We ran DFT-LDA on cubic CaSiO3 perovskite and found that its hole effective mass (harmonic mean over directions) is 0.861 m_e.
When Ba2Sr4N3H3 (C2/m) (+1.5% biaxial strain in the (010) plane) is calculated with GGA-PBEsol (remark: doubtful), the hole effective mass (harmonic mean over directions) is 1.640 m_e.
We ran TASK on C18H15NO2 (P21) (remark: doubtful) and found that its hole effective mass (harmonic mean over directions) is 5.574 m_e.
When NaClF (I4/mmm) is calculated with mBEEF, the hole effective mass (harmonic mean over directions) is 1.911 m_e.
When C2H9N4O4P (Cc) (at 3 GPa) is calculated with rVV10 (remark: doubtful), the hole effective mass (harmonic mean over directions) is 4.109 m_e.
When HgPbZn2S3Se (Cm) (on the lattice of CdHgZn2S3Se) is calculated with r2SCAN meta-GGA, the hole effective mass (harmonic mean over directions) is 0.903 m_e.
We ran vdW-DF-C09 on BaLa2O4 (Cmcm) (+1.5% uniaxial strain along [100], other dimensions held) and found that its hole effective mass (harmonic mean over directions) is 1.786 m_e.
We ran GGA-PBEsol on BaScCuSe3 (Cmcm) and found that its hole effective mass (harmonic mean over directions) is 0.380 m_e.
When Pb2MgSe3 (Immm) (+1% biaxial strain in the (001) plane) is calculated with r2SCAN meta-GGA, the hole effective mass (harmonic mean over directions) is 0.223 m_e, the energy difference ΔE with respect to the unstrained lattice is 1.608 meV atom⁻¹ and the mean in-plane normal stress in the tension-positive convention is 0.990 GPa.
We ran GLLB-SC on HfSn4Se10 (P-3m1) and found that its hole effective mass (harmonic mean over directions) is 0.344 m_e.
When Ba2PdS (Fd-3m) is calculated with r2SCAN meta-GGA, the hole effective mass (harmonic mean over directions) is 0.787 m_e and the configurational energy (R-3m ordering taken as zero) is 0.593 meV atom⁻¹.
We ran GGA-PBEsol on MgHg2Zn3Te6 (Pmm2) (at 2 GPa) and found that its hole effective mass (harmonic mean over directions) is 0.152 m_e.
We ran vdW-DF3-opt2 on urea phase IV (CH4N2O) (at 2 GPa) and found that its hole effective mass (harmonic mean over directions) is 3.593 m_e.
We ran WC on CuPN2 (I-42d) (-2.4% uniaxial strain along [001]) (remark: doubtful) and found that its hole effective mass (harmonic mean over directions) is 2.122 m_e.
We ran HSE06+D3(BJ) on C10H4Cl5NO2S (P-1) (-2% uniaxial strain along [001]) (remark: doubtful) and found that its hole effective mass (harmonic mean over directions) is 4.026 m_e.
When Lu2Al3P3S3 (Pmm2) is calculated with GGA-PBEsol, the hole effective mass (harmonic mean over directions) is 1.266 m_e.